Calculated properties

When the reaction MoO2Cl2 → MoO2Cl* + Cl* at a full inhibitor layer of butanethiol (bound by BuSH → C4H9S* + ½ H2; 6.1 per nm²) on clean (110) facet of W (lateral cell area: 1.48 nm²) is calculated with rev-vdW-DF2//r2SCAN+rVV10 (remark: not checked against measurements; the inhibitors move aside, over an unknown barrier), the reaction energy (from the separated reactants to the adsorbed products) is -0.53 eV.

When the reaction O-H* + AlHMe2 → O-AlHMe* + CH4 (AlHMe2 = hydridodimethylaluminium) at a full inhibitor layer of (dimethylamino)trimethylsilane (bound by SiMe3(NMe2) + H* → SiC3H9* + C2H7N; 2.8 per nm²) on amorphous SiO2 with 4.1 OH/nm² (supercell area 1.45 nm², p_gas = 10 Pa) is calculated with transition-state theory on optB88-vdW//r2SCAN+rVV10 (remark: not checked against measurements; one patch of a glass that a learned potential made; the slab has a lower form; with estimated vibrations), the Arrhenius activation energy of the reaction from the adsorbed state (250 °C) is 0.80 eV, the log10 of the rate constant of the reaction from the adsorbed state in s⁻¹ (250 °C) is 5.5, the log10 of the reverse rate constant in s⁻¹ (250 °C) is -8.4 and the log10 of the reaction probability per collision (250 °C) is -6.8.

When the reaction Hf(NMe2)4 → HfC8H24N4(H)* (in which the surface's O-H bond parts, with what it took from the surface in brackets; Hf(NMe2)4 = tetrakis(dimethylamido)hafnium) at a full inhibitor layer of CF3C2H4SH (bound by CF3C2H4SH + OH* → C3H4SF3* + H2O; 3.3 per nm²) on amorphous HfO2 with 6.7 OH per nm² (1.19 nm² cell, gas at 10 Pa) is calculated with transition-state theory on rev-vdW-DF2//r2SCAN+rVV10 (remark: not checked against measurements; from a constrained structure, not a true saddle; one patch of a glass that a learned potential made; the product can fall back, so it assumes a further step that takes 1 s; with estimated vibrations), the log10 of the net rate per site in s⁻¹, ignoring competing reactions (150 °C) is -8.5, the log10 of the net rate per site in s⁻¹, ignoring competing reactions (250 °C) is -10.9 and the log10 of the net rate per site in s⁻¹, ignoring competing reactions (350 °C) is -12.5.

When the reaction C2H5S* → C2H4 + S* + H* at a full inhibitor layer of diethyl sulfide (bound by Et2S → C2H5S* + C2H5*; 2.2 per nm²) on pristine (100) surface of TiN (lateral cell area: 1.78 nm²) is calculated with transition-state theory on rev-vdW-DF2//r2SCAN+rVV10 (remark: r2SCAN+rVV10 missed its lab check on layers' densities and losses; with estimated vibrations), the log10 of the net rate per site in s⁻¹, ignoring competing reactions (150 °C) is -8.6, the log10 of the net rate per site in s⁻¹, ignoring competing reactions (250 °C) is -4.3, the log10 of the net rate per site in s⁻¹, ignoring competing reactions (350 °C) is -1.5 and the log10 of the net rate per site in s⁻¹, ignoring competing reactions (450 °C) is 0.6.

We ran r2SCAN+rVV10 on the reaction Ru(PhEt)(Et-chd) → Ru(PhEt)* + Et-chd* (Ru(PhEt)(Et-chd) = (1-ethyl-1,4-cyclohexadiene)(ethylbenzene)ruthenium) on bare Cu(111) (1.48 nm² cell) (remark: its electronic state is in doubt; the saddle covers only part of the step; the saddle may be that of another motion) and found that its Ru-C distance at the transition state (a bond that the reaction breaks, shortest of 4) is 2.18 Å, its Ru-C distance at the transition state (a bond that the reaction breaks, longest of 4) is 4.34 Å, its lower bound on the transition state's imaginary frequency is 43 cm-1 and its zero-point correction to the transition-state energy (relative to the separated reactants) is -0.14 eV.

When bis(ethylcyclopentadienyl)ruthenium adsorbed on a full inhibitor layer of octylphosphonic acid (bound by OctPO3H2 → PC8H18O3* + ½ H2; 5.7 per nm²), less one molecule per cell, on bare Ru(0001) (1.57 nm² cell) is calculated with r2SCAN+rVV10 (remark: not checked against measurements; the reference layer relaxed to a lower form), the molecular adsorption energy (negative if bound) is -0.62 eV.